DFT results

Q: What does r2SCAN+rVV10 give for hexagonal ordered Cd₀.₇₅Zn₀.₂₅S (P6₃mc)?
A: The ρ is 4.69 g/cm³, the decomposition energy (negative if stable) is 7 meV per atom and the cohesive energy per atom is 3.07 eV per atom.

Task: estimate the r2SCAN result for tetragonal LiPdH₂ (P4/mmm).
Answer: ρ 6.13 g/cm³, cohesive energy per atom 2.94 eV per atom and density of states at the Fermi energy 0.185 per eV per atom

Q: What does r2SCAN give for scheelite-type barium molybdate (I4₁/a)?
A: The ρ is 4.91 g/cm³, the decomposition energy (negative if stable) is -116 meV per atom and the cohesive energy per atom is 5.93 eV per atom.
Experiment gives it a density of 4.975 g/cm³ (scheelite).

Task: estimate the optB86b-vdW result for cubic TaOsSb (F4̄3m).
Answer: ρ 13.75 g/cm³ and decomposition energy (negative if stable) 23 meV per atom

Q: What does r2SCAN+rVV10 give for orthorhombic nitryl fluoride (NO₂F) (Aea2)?
A: The ρ is 1.78 g/cm³, the decomposition energy (negative if stable) is 22 meV per atom and the cohesive energy per atom is 3.33 eV per atom.
In experiments on NO2F (solid), the density is 1.92 g/cm³.

Task: estimate the r2SCAN result for tetragonal germanium oxide (GeO₂) (I4̄2d).
Answer: ρ 3.62 g/cm³, decomposition energy (negative if stable) 73 meV per atom and cohesive energy per atom 4.93 eV per atom
Measurements on GeO2 (rutile, P42/mnm) find a cohesive energy of 340.9 kcal/mol. Measurements on GeO2 (α, tetragonal, P42/mnm) find a density of 6.239 g/cm³ (293 K).

Task: estimate the r2SCAN result for orthorhombic TaW₂B (Cmcm).
Answer: ρ 16.79 g/cm³, decomposition energy (negative if stable) 134 meV per atom, cohesive energy per atom 7.84 eV per atom and density of states at the Fermi energy 0.39 per eV per atom

Task: estimate the r2SCAN+U result for double perovskite Tl₂NiMnO₆.
Answer: ρ 9.34 g/cm³ and decomposition energy (negative if stable) 25 meV per atom

Task: estimate the r2SCAN result for hexagonal HoNiP (P6₃/mmc).
Answer: ρ 8.52 g/cm³, decomposition energy (negative if stable) -52 meV per atom and density of states at the Fermi energy 0.45 per eV per atom

Task: estimate the r2SCAN result for monoclinic Zr₈Re (C2/m).
Answer: ρ 7.65 g/cm³, decomposition energy (negative if stable) 48 meV per atom, cohesive energy per atom 5.93 eV per atom and density of states at the Fermi energy 1.21 per eV per atom

Task: estimate the r2SCAN result for monoclinic AlBS₃ (C2/m).
Answer: ρ 1.97 g/cm³, decomposition energy (negative if stable) 55 meV per atom and cohesive energy per atom 4.55 eV per atom

Q: What does r2SCAN give for orthorhombic MgMnV(BO₃)₂ (Pnn2)?
A: The ρ is 3.80 g/cm³ and the cohesive energy per atom is 6.06 eV per atom.

Q: What does r2SCAN give for monoclinic strontium aluminate (SrAl₂O₄) (C2)?
A: The ρ is 3.54 g/cm³, the decomposition energy (negative if stable) is 14 meV per atom and the cohesive energy per atom is 6.21 eV per atom.

Task: estimate the r2SCAN result for WC-type hafnium monosulfide.
Answer: ρ 10.22 g/cm³, cohesive energy per atom 6.39 eV per atom and density of states at the Fermi energy 0.056 per eV per atom

Q: What does r2SCAN+D4 give for rhombohedral Bi₃Sb₄ (R3̄m)?
A: The ρ is 8.49 g/cm³, the decomposition energy (negative if stable) is 74 meV per atom and the density of states at the Fermi energy is 0.56 per eV per atom.

Q: What does r2SCAN+U give for monoclinic vanadyl arsenate (VO(AsO₄)) (Cc)?
A: The ρ is 3.91 g/cm³ and the decomposition energy (negative if stable) is -23 meV per atom.

Q: What does r2SCAN give for orthorhombic ScHfN₂ (Pmmn)?
A: The ρ is 9.13 g/cm³, the decomposition energy (negative if stable) is 7 meV per atom, the cohesive energy per atom is 7.13 eV per atom and the density of states at the Fermi energy is 0.21 per eV per atom.

Q: What does r2SCAN give for monoclinic Bi₃SbAs₂ (Cm) (NSP calculation)?
A: The ρ is 8.19 g/cm³, the cohesive energy per atom is 2.53 eV per atom and the density of states at the Fermi energy is 0.017 per eV per atom.

Q: What does PBEsol give for tetragonal Sc₂HfAu₆ (I4/mmm)?
A: The ρ is 14.98 g/cm³, the decomposition energy (negative if stable) is 5 meV per atom and the density of states at the Fermi energy is 0.33 per eV per atom.

Task: estimate the r2SCAN result for cubic LiVRuSi (F4̄3m).
Answer: ρ 6.30 g/cm³, decomposition energy (negative if stable) 9 meV per atom and cohesive energy per atom 4.84 eV per atom

Q: What does r2SCAN give for rhombohedral Co₃PtH₂ (R3̄m)?
A: The ρ is 11.95 g/cm³, the decomposition energy (negative if stable) is 130 meV per atom, the cohesive energy per atom is 4.04 eV per atom and the density of states at the Fermi energy is 0.52 per eV per atom.

Task: estimate the r2SCAN result for monoclinic plutonium trioxide (PuO₃) (C2/c).
Answer: ρ 7.24 g/cm³, decomposition energy (negative if stable) 103 meV per atom and cohesive energy per atom 5.53 eV per atom

Q: What does r2SCAN give for tetragonal Ti₇NbN₈SBr₇ (P4mm)?
A: The ρ is 3.62 g/cm³, the decomposition energy (negative if stable) is 60 meV per atom and the cohesive energy per atom is 5.23 eV per atom.

Task: estimate the r2SCAN+rVV10 result for Ag3Au2Sb (P4/mmm).
Answer: ρ 12.38 g/cm³, cohesive energy per atom 3.27 eV per atom and density of states at the Fermi energy 0.273 per eV per atom

Task: estimate the r2SCAN+rVV10 result for Te2Se (C2/m).
Answer: ρ 6.44 g/cm³, decomposition energy (negative if stable) 81 meV per atom, cohesive energy per atom 2.51 eV per atom and density of states at the Fermi energy 0.29 per eV per atom

Q: What does r2SCAN give for CuBSe2 (Pna21)?
A: The ρ is 5.69 g/cm³, the decomposition energy (negative if stable) is 44 meV per atom and the cohesive energy per atom is 3.97 eV per atom.

Q: What does r2SCAN+rVV10 give for monoclinic CsRbMgGeTe₄ (C2)?
A: The ρ is 4.32 g/cm³, the decomposition energy (negative if stable) is 27 meV per atom and the cohesive energy per atom is 3.03 eV per atom.

Q: What does r2SCAN give for tetragonal Zr₆RuOs₂ (I4/mmm)?
A: The ρ is 9.92 g/cm³, the decomposition energy (negative if stable) is 46 meV per atom, the cohesive energy per atom is 6.66 eV per atom and the density of states at the Fermi energy is 0.93 per eV per atom.

Q: What does r2SCAN+U give for K5CaCu5O6 (C2/m)?
A: The ρ is 3.50 g/cm³ and the decomposition energy (negative if stable) is 55 meV per atom.

Q: What does r2SCAN+rVV10 give for InBi3 (Pm-3m)?
A: The ρ is 10.27 g/cm³, the decomposition energy (negative if stable) is 156 meV per atom, the cohesive energy per atom is 2.44 eV per atom and the density of states at the Fermi energy is 0.39 per eV per atom.

Task: estimate the PBE0 result for Cs2Er2W2SiO12 (P212121).
Answer: ρ 5.59 g/cm³ and decomposition energy (negative if stable) 35 meV per atom

Task: estimate the r2SCAN+rVV10 result for La5GaSe4 (I4/m).
Answer: ρ 6.21 g/cm³, decomposition energy (negative if stable) 6 meV per atom, cohesive energy per atom 5.46 eV per atom and density of states at the Fermi energy 0.40 per eV per atom